Simulation summary

Crystal & Symmetry & System & Method & Remark & Result \\
\hline
rhombohedral ordered In0.25Al0.75N & R3m & (11-20) surface plane, 6.4 Å film & HSEsol+SOC & doubtful: it includes the strain energy of another functional's geometry & surface energy per unit area 1.95 J/m^2 \\
tetragonal Cd1 Pb2 Sn1 Te4 & P4mm & (1 1 0) surface plane, 6.3 Å film & HSE & - & valence band maximum below the vacuum level 4.53 eV \\
cubic Ir1 Ni1 O6 Ra2 & Fm-3m & Ni-site Au (Au_Ni), 1 in 4 & mBEEF & doubtful: it includes the strain energy of another functional's geometry & substitutional energy 3.78 eV \\
Ti7Sn4 & R-3m & - & PET-OMAD-S (machine-learned potential) & - & Hill shear modulus 36.60 GPa; modulus of elasticity (Hill average) 98.68 GPa; Hill-averaged Poisson ratio 0.348; longitudinal acoustic velocity (polycrystalline average) 4.862 km s⁻¹; transverse acoustic velocity vT in polycrystalline form 2.346 km s⁻¹; Debye temperature derived from elastic moduli 297.5 K \\
orthorhombic B4 Co2 Ta1 & Immm & (0 0 1) surface plane, 18.5 Å film & GGA-PBEsol & - & vacuum work function 5.09 eV \\
monoclinic Al2 Ti1 & C2/m & Ti-site Pb (Pb_Ti), 1 in 18 & GGA-PBEsol & doubtful: it relaxed to a cell whose proportions differ from the given one's by over 8% & substitutional energy 3.46 eV \\
trigonal Al5 In1 P3 Sb3 & P3m1 & In-site Zn (Zn_In), 1 in 4 & r²SCAN+rVV10 & doubtful: the moment doesn't fit the electron count, so bands are partly filled on this k-mesh & calculated HOMO-LUMO energy gap ΔEHL 0.000 eV \\
α-MnS & Fm-3m & - & MS-PBEl & - & net magnetic moment μ 2.49 μB/atom \\
rhombohedral ordered InP0.75As0.25 & R3m & - & GGA-PBEsol & - & average volume per atom 26.1 Å3/atom \\
wurtzite MgSe & - & Mg-site Zr (Zr_Mg), 1 in 36 & r²SCAN & - & total spin moment ms of the cell 2 μB; highest spin moment of any atom 1.209 μB \\
tetragonal ordered CuS0.5Te0.5 & I-42d & (1 1 0) surface plane, 5.8 Å film & BEEF-vdW & - & vacuum work function 5.64 eV \\
AuZn4Ga & P4/mmm & - & r²SCAN+SOC & - & formation energy from the elements -0.07 eV per atom \\
tetragonal ordered IrGa0.75Al0.25 & P4/mmm & neutral Ir antisite on the Al site (Ir_Al), 32-atom cell, from the pure elements & HSE & doubtful: it includes the strain energy of another functional's geometry & energy of formation 3.97 eV \\
tetragonal ordered Cs0.75Rb0.25Br & I4/mmm & neutral O interstitial (O_i), 32-atom cell, from the pure elements & DFT-LDA & doubtful: it includes the strain energy of another functional's geometry & energy of formation 0.56 eV \\
tetragonal Ag1 K2 Li1 Se2 & P-4m2 & - & PET-MAD-S 1.6 (machine-learned potential) & - & average volume per atom 25.6 Å3/atom \\
Au1 Pt2 & - & (0001)-cut slab, about 14 Å thick ({111} on the underlying cubic axes) & HLE17 & - & vacuum work function 6.67 eV \\